Calculated properties

reaction Ru(EtCp)(dmpd)* → Ru(EtCp)* + dmpd* on Ru(10-15) precovered with 1.2 dmpd per nm², 1.69 nm² cell, dmpd: 2,4-dimethylpentadienyl by harmonic transition-state theory on optB88-vdW//rev-vdW-DF2 (remark: the same calculation in rev-vdW-DF2 missed its lab check on clean surfaces' barriers; may be too fast, as any rise to the separated fragments isn't counted) → log10 of the forward rate constant in s⁻¹ at 200 °C 11.6, log10 of the forward rate constant in s⁻¹ at 300 °C 11.8, log10 of the forward rate constant in s⁻¹ at 400 °C 12.0, log10 γ (reaction probability per gas-phase collision with the surface, no blocking by the layer, 300 °C) 0.0
non-crystalline GeSe, reaction Ge-Ge + HCl → Ge-Cl + H-Ge of one molecule with one Ge-Ge bond, at one 2.52 Å bond picked as typical, with the attacked Ge bonded to 4 Ge, and the leaving Ge to 2 Se and 2 Ge at angles of 85°, 114° and 120° to the bond by r²SCAN+rVV10 (remark: barely checked against measurements; a learned potential made the glass; other bonds change too; probably about 0.2 eV too low, to judge by coupled cluster on molecules) → relative TS energy ΔETS (w.r.t. the gas-phase reactant and guest-free glass) 1.88 eV, energy barrier relative to the most stable pre-reaction complex at the bond 1.34 eV
gaseous TaCl4(OEt), name: tetrachloro(ethoxo)tantalum by G0W0@ωB97X-D3(BJ)//ωB97X-D3(BJ) (remark: not checked against measurements) → binding energy of occupied level 7 counted down from the HOMO, degenerate levels counted once 12.9 eV, binding energy of occupied level 8 counted down from the HOMO, degenerate levels counted once 13.2 eV, binding energy of occupied level 9 counted down from the HOMO, degenerate levels counted once 13.5 eV, binding energy of occupied level 10 counted down from the HOMO, degenerate levels counted once 13.8 eV, binding energy of occupied level 11 counted down from the HOMO, degenerate levels counted once 14.1 eV, binding energy of occupied level 12 counted down from the HOMO, degenerate levels counted once 14.3 eV
TaN (space group P-6m2), free-standing 1.3 nm thick (0001) film, 9 atomic layers, both faces Ta-terminated, with 6.7 O atoms/nm² adsorbed in an ordered layer on the top face, 300 K, current along [11-20] by RPBE on rescaled r²SCAN geometries (remark: not checked against measurements; a slightly lower magnetic state may exist) → ballistic Landauer conductance per width 7.98 G₀/nm, Sharvin conductance per unit cross section GSh/A 0.472 ×10¹⁵ S/m², per-area ballistic conductance ratio (G/A)/(G/A)_bulk 11.4, ratio of electrical conductivity to that of the bulk for a common constant relaxation time 10.6
non-crystalline Y2Si2O7, one N2 molecule, lowest-energy interstitial site of one cell, centre 2.39 Å from the nearest pristine host atom, shortest contact with the host N···O 2.54 Å by r²SCAN+rVV10 (remark: not checked against measurements; a learned potential made the glass) → binding energy of the dissolved species in the host (free gas as zero, negative if bound) 0.49 eV, zero-point energy (ZPE) contribution to the energy of solution 0.07 eV
rutile GeO2 (space group P42/mnm), Al on Ge's site next to Al on Ge's site, charge 0, spin 1, about Cs symmetry, nucleus: Ge with 6 O at 1.83 to 1.97 Å, 1.97 Å from the atom with the most spin by PBEsol on HSE06 geometries (remark: not a gapped ground state in this method) → CQ(⁷³Ge) 16.3 MHz, N↑ − N↓ in the atom's Voronoi cell -0.006 electrons
silicon-I, substitutional Bi atom neighboring a substitutional C atom, N↑ − N↓ equivalent to 0 μB at q = +1 and 1 μB at q = 0 by HSE06 + one-dimensional multiphonon theory (remark: from an extrapolated curve; near or past the s-wave limit, so it only shows fast capture; such values missed their lab check badly, and real capture can be far faster) → σn (direct multiphonon, 300 K, q = +1) 1e-13 cm², σn (direct multiphonon, 150 K, q = +1) 1.1e-13 cm², σn (direct multiphonon, 450 K, q = +1) 1.1e-13 cm², Cn (300 K, direct multiphonon capture, defect charge q = +1 before capture) 2.2e-06 cm³/s, local Arrhenius activation energy of the electron-capture cross-section σn at about 300 K, trap charge +1 before capture 0.00 eV
wurtzite gallium nitride (space group #186), substitutional Ca on the Ga site neighboring substitutional Mg on the Ga site, charge -1, spin 1/2, about Cs symmetry, nucleus: N with 2 Ga at 1.93 Å, 1 Mg at 2.09 Å and 1 Ca at 2.23 Å, with the most spin by DD-PBE0 on HSE06 geometries → ¹⁴N isotropic hyperfine coupling constant 22.9 MHz, nitrogen-14 anisotropic hyperfine parameter (A∥ − a)/2 36.0 MHz, CQ(¹⁴N) 4.54 MHz, N↑ − N↓ in the atom's Voronoi cell 0.771 electrons
amorphous multicomponent oxide with In, Ga and Zn cations in a mole ratio of 2:1:3, In atom (bonded to 5 O and 1 H; to 5 O without the defect; 1.93 Å from the defect) at interstitial H (charge -1; as H on metal; nearest metals Ga at 1.6 Å, In at 1.9 Å, Zn at 2.7 Å, Zn at 3.0 Å and Ga at 3.2 Å) by LAK on r²SCAN geometries (remark: such values missed their lab check, which had only other elements; a learned potential made the glass; usually not the lowest form at this charge) → C_Q (e²qQ/h) of ¹¹⁵In 259 MHz
T-phase (P42/nmc) Hf0.5Zr0.5O2 (110) film with 6 layers of metal ions and vacuum on both sides, 3.6 x 3.6 x 5.2 Å reference cell for hkl, interleaved Hf and Zr planes, top and bottom surfaces each with 1 H2O adsorbed per 26 Å² cell by LDA on r²SCAN+rVV10 geometries (remark: the same calculation in r2SCAN+rVV10 missed its lab check; the bare film is only metastable; it may have no barrier to the lower form; only metastable) → ΔE_ads per H2O vs. the bare slab (exothermic if negative) -2.456 eV
dissociation of adsorbed MoCl5 into adsorbed MoCl4 and Cl on I-covered, Si-terminated tetragonal MoSi2(112) (5.6 I nm⁻²), 1.24 nm² surface supercell by harmonic transition-state theory on rev-vdW-DF2 (remark: this method missed its lab check on clean surfaces' barriers; the surface itself rearranges; the layer rearranges into a higher form than its reference, and a lower one may exist; the search may have missed a lower arrangement of the layer) → log10 of the forward rate constant in s⁻¹ at 200 °C 9.2, log10 of the forward rate constant in s⁻¹ at 300 °C 9.9, log10 of the forward rate constant in s⁻¹ at 400 °C 10.3, log10 of the reverse rate coefficient in s⁻¹ per surface site at 300 °C, for unit coverages of the reacting species 10.6
Si–O scission (cluster: Si(CH3)(OH)2-OSi(OH)3, model for: low-k SiCOH, etchant: aq. H3PO4 with H3O⁺), associative mechanism, 3 additional explicit waters, preformed etchant complex at 1 mol/L by ωB97M-V/C-PCM//B3LYP-D4 (remark: this method missed its lab check) → ΔGRC relative to isolated reactants (T = 25 °C) 21.2 kJ mol⁻¹, first transition-state free energy with respect to infinitely separated reactants (silicon–oxygen bond formation and hydrogen transfer, 25 °C) 50.1 kJ mol⁻¹, relative free energy ΔG of the adduct IM1 at 25 °C (separated reactants taken as zero) 42.6 kJ mol⁻¹, ΔG of TS2 vs. separated reactants (H transfer, 25 °C) 73.5 kJ mol⁻¹, Gibbs free energy of the second intermediate (adduct) relative to the separated reactants at 25 °C 69.5 kJ mol⁻¹, G(TS3, Si-O breaking) − ΣG(isolated reactants) at 25 °C 79.8 kJ mol⁻¹